Calculated properties

Crystal & Space group & Theory & ΔHf [eV/atom] \\
\hline
CsCaSb & P4/nmm, tetragonal & r2SCAN+rVV10 & -1.03 \\
Fe3Rh4Ir & Pmma, orthorhombic & r2SCAN & -0.11 \\
Sr6N2Te3 & R-3c, rhombohedral & r2SCAN+rVV10 & -1.52 \\
Sr2La2MgRuO8 & P4/mmm, tetragonal & r2SCAN & -2.87 \\
YSF & C2/m, monoclinic & r2SCAN & -3.28 \\
K2PbCdO4 & P2/m, monoclinic & r2SCAN & -1.39 \\
Pd5SbTe & P4/mmm & r2SCAN & -0.33 \\
BaSrMgSi2O7 & P21, monoclinic & r2SCAN & -3.23 \\
Mg5RhCu4 & P4/mmm, tetragonal & r2SCAN & -0.16 \\
BaCuScSeS2 & Cmcm & r2SCAN & -1.81 \\
C4H8Br2O2Zn & P21/c, monoclinic & r2SCAN+rVV10 & -0.47 \\
Mg4Rh3Au & R-3m & r2SCAN & -0.55 \\
InGaAl2Br8 & P-3m1, trigonal & r2SCAN+rVV10 & -1.00 \\
Li4GeV2SiO10 & P-4m2, tetragonal & r2SCAN+U & -2.52 \\
Mn4GaGe3 & R3, rhombohedral & r2SCAN & -0.08 \\
Co22B6Sb & Fm-3m & r2SCAN & -0.04 \\
LiBaRu2O8 & C2/m, monoclinic & r2SCAN & -1.46 \\
CsCOF3 & P21/c, monoclinic & r2SCAN & -2.15 \\
AgCrF7 & Pnma, orthorhombic & r2SCAN & -2.04 \\
La2AuSn & P21/m & r2SCAN & -0.88 \\
Ca2Pd3Ga9 & C2/c & r2SCAN & -0.58 \\
Sr4SiAt4 & C2/m, monoclinic & r2SCAN+rVV10 & -1.33 \\
Sr3Zn2As4 & C2/m, monoclinic & r2SCAN+rVV10 & -1.04 \\
Ca3Pd2Bi3 & Cmcm, orthorhombic & r2SCAN+rVV10 & -0.83 \\